Simulation summary

## Si• dangling bond, back-bonded to C, C and O, near the SiO$_{2}$/3C-SiC(001) interface, 0.8 Å into the 3C-SiC from interface 1, total charge 0, reaction: Si• + H2O → Si-OH + H
r2SCAN + harmonic transition-state theory results
remark: one path at one site in one model; the bonds that change differ from those named; a higher saddle may be missing; more than one step, with one saddle converged; only H's modes are counted; no tunnelling; not checked against measurements
KIE (k$_{H}$/k$_{D}$) of the forward reaction at 125 °C: 7.7
KIE (k$_{H}$/k$_{D}$) of the forward reaction at 400 °C: 3.3